Simulation summary

According to harmonic transition-state theory on optB88-vdW//rev-vdW-DF2, Al(C2H5)Br(ads) → Al(C2H5)(ads) + Br(ads) on Al-terminated Al3Ti(110) (remark: the same calculation in rev-vdW-DF2 missed its lab check on barriers) has a log10 k_fwd (s⁻¹) at 200 °C of 10.8, a log10 k_fwd (s⁻¹) at 300 °C of 11.1, a log10 k_fwd (s⁻¹) at 400 °C of 11.3 and a log10 of the reverse rate constant in s⁻¹ at 300 °C, per site at unit coverages of 12.6.
According to r2SCAN meta-GGA, a Ga atom (bonded to 4 O; 3.88 Å from the defect) at interstitial H (charge -1; as H on metal; nearest metals Zn at 1.7 Å, Zn at 1.9 Å, Zn at 2.3 Å, Zn at 2.8 Å and Zn at 3.0 Å) in amorphous gallium-zinc oxide (1:1 Ga:Zn) (remark: not checked against measurements; a learned potential made the glass; usually not the lowest form at this charge; includes a lasting rearrangement of the glass; without the cell's charged background, about 0.2 eV higher per unit of positive charge; with the core hole its sign may differ) has a Ga 1s XPS binding energy shift (initial-state approximation) referenced to the mean of all Ga sites in the defect-free film of -0.23 eV and a ΔEB(Ga 1s, initial state) with respect to the same site in the defect-free cell of -0.02 eV.
According to transition-state theory on HSE06-D3(BJ)//r2SCAN+rVV10, bis(cyclopentadienyl)dimethylhafnium adsorbed on a full inhibitor layer of acetic acid (bound by AcOH + OH* → C2H3O2* + H2O; 3.4 per nm²), less one molecule per cell, on a-SiO2 (4.1 OH/nm²) (supercell area of 1.45 nm²) (remark: not checked against measurements; one patch of a glass that a learned potential made; the slab has a lower form; with estimated vibrations) has an Arrhenius Ea for molecular desorption at 250 °C of 0.74 eV, a log10 k_des (k_des in s⁻¹) for desorption of the intact molecule at 150 °C of 9.0, a log10 k_des (k_des in s⁻¹) for desorption of the intact molecule at 250 °C of 10.7 and a log10 k_des (k_des in s⁻¹) for desorption of the intact molecule at 350 °C of 11.8.
At the r2SCAN+rVV10 level, an isolated Ti atom on suspended defect-free single-layer 2H-MoS2, strained 4% biaxially in tension (remark: not checked against measurements; may not be converged; assumes that the spin changes freely) shows an activation energy for penetration of the sheet from the site where it lands of 0.89 eV.
According to HSE06 hybrid DFT, a Sn-on-Hf substitution in monoclinic HfO2 (P21/c) (charge -1, spin 1/2, about C1 symmetry, nucleus: O with 2 Hf at 2.01 to 2.10 Å and 1 Sn at 2.06 Å, 2.06 Å from the atom with the most spin) (remark: this charge is never the stable one) has a smallest-magnitude principal value of the ¹⁷O hyperfine tensor of -53.9 MHz, an oxygen-17 hyperfine interaction tensor eigenvalue with the middle absolute value of -54.0 MHz, a largest-magnitude principal value of the ¹⁷O hyperfine tensor of -82.4 MHz and a core contribution to the ¹⁷O Fermi contact term of 6.90 MHz.
At the r2SCAN meta-GGA level, H interstitial in amorphous In-Ga-Zn-O (In:Ga:Zn = 4:1:1) (model 7 (174 atoms/cell), Fermi level at EC, reservoir ½H2) (remark: a learned potential made the glass; not checked against measurements) shows a lowest formation energy over sites at charge -1, considering only hydride configurations at -1 of 0.93 eV.
According to r2SCAN+rVV10, the reaction W(CO)6 → W(CO)5* + CO on a-Al2O3 (7.2 OH/nm²) (supercell area of 1.11 nm²) (remark: not checked against measurements; one patch of a glass that a learned potential made; other bonds change too; the slab has a lower form) has a final-state energy with products adsorbed, relative to reactants at infinite separation of -0.11 eV, an E(separated products) − E(separated reactants) of 0.13 eV and a desorption energy of the gaseous by-product of 0.25 eV.
According to r2SCAN+rVV10, tetragonal ZrO2:Ga,V (P42/nmc, 6.25% Ga and 6.25% V relative to all cations) (stress-free, Zr28Ga2V2O64 SQS supercell, one configuration) (remark: not checked against measurements; the tetragonal cell is distorted, and is tetragonal only on average) has a minimum pseudocubic lattice parameter of 5.072 Å, an intermediate pseudo-cubic cell parameter of 5.085 Å and a max(apc, bpc, cpc) of 5.219 Å.
At the RPBE level, a Mn-on-Ti substitution in osbornite (NTi) (remark: not checked against measurements) shows a triply degenerate eigenvalue of the elastic dipole tensor (> 0 for dilatation of the crystal) of 1.2 eV.
According to ωB97M-V without VV10//ωB97X-D3(BJ), gaseous GaMe(NH2) (name: amido(methyl)gallium) (remark: not checked against measurements) has an isotropic static electronic polarizability of 9.01 Å^3.
At the rev-vdW-DF2 level, substitutional Ru at a top-layer Si site of the Si-terminated C54-TiSi2(111) surface (cell edges a₀ < b₀ < c₀) (remark: the clean surface is partly reconstructed) shows a h_Ru above the clean-surface top atomic plane of -0.18 Å, a distance of Ru from the ideal lattice position of 0.19 Å, a nearest Ru–Si separation of 2.27 Å, a nearest Ru–Ti separation of 2.48 Å, a net Bader charge of Ru of -1.14 e and a maximum host-atom displacement of 0.22 Å.
According to DFT (PBEsol), Mn substitution for Si at the (011) TB in MnP-type NiSi (one segregated atom for every 0.66 nm² of boundary) (remark: not checked against measurements) has a solute binding energy at the most stable site relative to a substitutional site in bulk NiSi, negative if bound of 0.15 eV.
At the r2SCAN meta-GGA level, a Zn atom (bonded to 4 O; 3.40 Å from the defect) (the higher in shift of 2 such) at an O vacancy (charge 0; the missing O was bonded to 1 In and 3 Zn; nearest metals Zn at 1.6 Å, Zn at 1.8 Å, In at 1.9 Å, Zn at 3.1 Å and Zn at 3.2 Å) in amorphous indium-zinc oxide (1:3 In:Zn) (remark: not checked against measurements; a learned potential made the glass; it may ionize in a larger cell; with the core hole its sign may differ) shows a Zn 1s XPS binding energy shift (initial-state approximation) referenced to the mean of all Zn sites in the defect-free film of 0.01 eV and a ΔEB(Zn 1s, initial state) with respect to the same site in the defect-free cell of -0.06 eV.
At the PBEsol ΔSCF on r2SCAN+rVV10 geometries level, a Si atom (in Cl2HSi; bonded to H and 2 Cl, and to O of the surface) of reacted SiHCl3 (split into Cl2HSi (on O) and Cl (on Mo)) on Mo(110) with one threefold-site O atom per two top-layer Mo atoms (2×1 periodicity) (adsorbed at an areal density of 0.89/nm²) (remark: its lab check passed, but had no case like this; other products may be lower) shows a Si 2p3/2 core-electron binding energy (CEBE) from EF on a scale anchored to one measured line of 102.64 eV.
According to transition-state theory with Eckart tunneling on PW6B95-D3(BJ)//ωB97X-D3(BJ), the gas-phase abstraction Ni(acac)2 + Cl → Ni(CH3C(O)CHC(CH2)O)(acac) + HCl (acac: acetylacetonate) (remark: not checked against measurements; a ground state's spin is unsure) has a log₁₀ of the second-order rate constant (cm³ molecule⁻¹ s⁻¹) in the infinite-pressure limit at 100 °C of -9.5, a log₁₀ of the second-order rate constant (cm³ molecule⁻¹ s⁻¹) in the infinite-pressure limit at 200 °C of -9.7, a log₁₀ of the second-order rate constant (cm³ molecule⁻¹ s⁻¹) in the infinite-pressure limit at 300 °C of -10.0 and a log₁₀ of the second-order rate constant (cm³ molecule⁻¹ s⁻¹) in the infinite-pressure limit at 400 °C of -10.3.
At the DFT (PBEsol) level, tetragonal P42/nmc HfO2 with Si substituting 9.38% of the cations (stress-free, Hf29Si3O64 SQS supercell, one configuration) (remark: not checked against measurements; the tetragonal cell is distorted, and is tetragonal only on average) shows a mean high-frequency relative permittivity of 4.98.
According to binary-encounter-Bethe (BEB) theory on Hartree-Fock orbitals with an ωB97M-V threshold, gaseous (CH2SiH2)3 (name: 1,3,5-trisilacyclohexane) (remark: not checked against measurements) has an electron-impact ionisation rate coefficient for Maxwellian electrons at kT = 2 eV of 4e-16 m³/s, an electron-impact ionisation rate coefficient for Maxwellian electrons at kT = 3 eV of 3.7e-15 m³/s, an electron-impact ionisation rate coefficient for Maxwellian electrons at kT = 5 eV of 2.6e-14 m³/s and an electron-impact ionisation rate coefficient for Maxwellian electrons at kT = 10 eV of 1.4e-13 m³/s.
According to ωB97M-V/SMD//B3LYP-D4, the aqueous cleavage of the Al-O bond of Al(OH)2(H2O)-OSi(OH)3 (a cluster model of a silicate of Al) by oxalic acid (3 additional explicit H₂O, etchant at 1 mol L⁻¹, path starting with binding of the new group at the metal center) (remark: this method missed its lab check; includes the metal's uptake of water; the metal may hold too few waters; forms with a further bridge, which can be much lower, were left out) has a Gibbs free energy of the third intermediate (bond intact, new non-water ligand on the metal) relative to the separated reactants at 25 °C of -57.0 kJ mol⁻¹, a Gibbs free energy of the fourth transition state (Al-O bond cleavage) relative to the separated reactants at 25 °C of -37.6 kJ mol⁻¹ and a relative free energy of the product complex (PC) at 25 °C, with the sum of the isolated reactants set to zero of -45.4 kJ mol⁻¹.
At the DFT (PBEsol) level, H interstitial solute at the Sigma 3 (111) symmetric tilt grain boundary with [1-10] tilt axis in CsCl-type IrAl (one segregated atom for every 0.62 nm² of boundary) (remark: not checked against measurements) shows a ΔE_seg for the preferred segregation site, vs an interstitial site in bulk IrAl (<0 = bound) of -1.52 eV.
According to LC-ωPBE-D3(BJ)/SMD//B3LYP-D4, the aqueous cleavage of the Si-H bond of SiH-H on an edge of a ten-atom cage cut from silicon and capped with H, as on a (100) face (a cluster model of silicon) by F⁻ (associative pathway, 3 additional explicit waters, etchant concentration 1 mol/L) (remark: this method missed its lab check; the change with temperature is unreliable) has a log10 of the pseudo-first-order Eyring rate constant per bond in s⁻¹ at 80 °C and 1 mol/L etchant of -6.8.
At the LAK on r2SCAN geometries level, an O atom (bonded to 1 In and 2 Ga; 2.71 Å from the defect) at interstitial H (charge -1; as a hydroxyl; nearest metals Ga at 2.2 Å, Zn at 2.4 Å, Ga at 2.4 Å, In at 2.9 Å and Ga at 3.0 Å) in non-crystalline InGaZnO4 (remark: such values missed their lab check; a learned potential made the glass; metals trap two of the electrons, and in HSE06 such forms are almost never as stable as charge +1; includes a lasting rearrangement of the glass) shows an oxygen-17 quadrupolar coupling C_Q of 4.06 MHz.
According to ωB97M-V/C-PCM//B3LYP-D4, the aqueous oxidation of the Si-H bond of SiH(SiH3)2-H (a cluster model of silicon) by Br2 (3 further explicit waters, etchant at 1 mol/L, one-step oxidation) (remark: this method missed its lab check; rough, as its top isn't a saddle) has a Gibbs free energy of activation ΔG‡ at 25 °C for the greatest climb from the reactants or any previously reached minimum of 47.9 kJ mol⁻¹ and a log10 of the pseudo-first-order Eyring rate constant per bond in s⁻¹ at 25 °C and 1 mol/L etchant of 4.4.
According to ωB97M-V//ωB97X-D3(BJ), the reactant complex of the gas-phase protolysis WF6 + (CH3)3CNH2 → W((CH3)3CNH)F5 + HF (singlet) (remark: not checked against measurements) has an enthalpy change from the free reactants at 298 K of -51.7 kJ mol⁻¹.
According to transition-state theory on ωB97M-V//r2SCAN+rVV10 (no better than guessing on published processes), the initial uptake of tricarbonyl(trimethylenemethane)ruthenium after the inhibitor trimethoxy(propyl)silane (100 Pa; a layer with a one-molecule gap in each cell wherever it stays) on Si(100)-(2×1) with H-Si-Si-H dimers versus OH-terminated amorphous SiO2 (4.1 groups/nm²) (under 10 Pa of precursor) (remark: r2SCAN+rVV10 missed its lab check on sticking probabilities; first steps on ideal surfaces, not a film's selectivity; one patch of a glass that a learned potential made; the reference surface relaxed to a lower form; the slab has a lower form; this approach missed its lab check on selectivity; uptake on H-terminated Si is rough) has a log10 uptake rate ratio (H-terminated Si/SiO2) at 150 °C of -10.5 and a log10 uptake rate ratio (H-terminated Si/SiO2) at 250 °C of -7.1.
According to scalar-relativistic r2SCAN, an isolated system of one neutral rhodium atom and one neutral lanthanum atom (lowest-energy state found, with respect to the isolated atoms) (remark: not checked against measurements) has an interatomic potential at 0.8 Å of 669.3 eV, an interatomic potential at 0.9 Å of 415.8 eV and an interatomic potential at 1 Å of 253.4 eV.
According to harmonic transition-state theory on optB88-vdW//rev-vdW-DF2, AlH(N(CH3)2)(a) → AlH(a) + N(CH3)2(a) on mixed Al/Ni-terminated NiAl (110) (remark: the same calculation in rev-vdW-DF2 missed its lab check on barriers) has a log10 k_fwd (s⁻¹) at 200 °C of 1.6, a log10 k_fwd (s⁻¹) at 300 °C of 3.5, a log10 k_fwd (s⁻¹) at 400 °C of 4.9 and a log10 of the reverse rate constant in s⁻¹ at 300 °C, per site at unit coverages of 10.0.
According to transition-state theory on HSE06-D3(BJ)//r2SCAN+rVV10 with a CCSD(T) cluster correction, the etch step (*Si)(*SiH)2SiF + HCl(g) → (*SiH)2SiClF + *SiH (HCl breaking the Si-Si back bond) on hydrogen-terminated silicon (110) with one Si-H bond per top-layer atom (in-plane cell area of 1.25 nm²) (remark: r2SCAN+rVV10 missed its lab check on barriers) has a log10 of the elementary-step rate per free surface site in s⁻¹ from the gas at p = 1 Torr and T = 25 °C of -33.3, a log10 of the elementary-step rate per free surface site in s⁻¹ from the gas at p = 1 Torr and T = 250 °C of -17.8, a log10 of the elementary-step rate per free surface site in s⁻¹ from the gas at p = 1 Torr and T = 600 °C of -9.3, a log₁₀ of the surface reaction rate constant k (s⁻¹) from the adsorbed state at 25 °C of -27.6 and a log₁₀ of the surface reaction rate constant k (s⁻¹) from the adsorbed state at 250 °C of -10.7.
According to HISS, interstitial H near the interface of amorphous HfO2 on monolayer WSe2 (0.3 Å into the monolayer WSe2 from interface 1, bonded to 1 O at charge +1, bonded to 1 Hf at charge -1, Fermi level at the VBM of monolayer WSe2, against H2 molecules) (remark: one site in one model; its depth differs with its charge; not checked against measurements) has a defect formation energy in charge state +1 of -0.91 eV and a defect formation energy in charge state -1 of 1.91 eV.
At the ωB97M-V//ωB97X-D3(BJ) level, the gas-phase reaction RuO4 + SiH3NHSiH3 → RuO3(N(SiH3)2)(OH) (second reactant: a molecular model of an imide bridge; surface modeled: silicon nitride) (remark: not checked against measurements; spin-contaminated; part of the path wasn't followed, so the barrier may be higher) shows an enthalpy barrier at 298 K with respect to the free reactants on the singlet potential energy surface of 135.2 kJ mol⁻¹.
At the CCSD(T)//ωB97X-D3(BJ) level, the gas-phase ion-pair dissociation e⁻ + BHI → BH⁺ + I⁻ + e⁻ (remark: not checked against measurements) shows a 0 K thermochemical limit for the reaction of 9.50 eV.
At the r2SCAN meta-GGA level, an O atom (bonded to 1 In, 1 Ga and 2 Zn; 3.56 Å from the defect) at interstitial H (charge -1; as a hydroxyl; nearest metals Ga at 2.4 Å, In at 2.6 Å, Zn at 2.7 Å, In at 2.7 Å and In at 2.9 Å) in amorphous 3:1:2 indium-gallium-zinc oxide (remark: not checked against measurements; a learned potential made the glass; metals trap two of the electrons, and in HSE06 such forms are almost never as stable as charge +1; includes a lasting rearrangement of the glass; without the cell's charged background, about 0.2 eV higher per unit of positive charge; with the core hole its sign may differ) shows an O 1s XPS binding energy shift (initial-state approximation) referenced to the mean of all O sites in the defect-free film of 0.19 eV and a ΔEB(O 1s, initial state) with respect to the same site in the defect-free cell of 0.07 eV.
At the r2SCAN+rVV10 level, a top Cu atom (originally bonded to 3 O) carrying 1 HCOO (the surface has 1 H on its O atoms) on bare CuO(111) (1.39 nm² cell) (remark: r2SCAN+rVV10 distorts this crystal's cell) shows a Bader charge q of the copper atom of 1.11 e, a total Bader charge on the ligands of -0.65 e, an outward displacement Δz of the copper atom of 0.14 Å, a shortest Cu–surface bond length of 1.92 Å and a no. of Cu-surface bonds left of 3.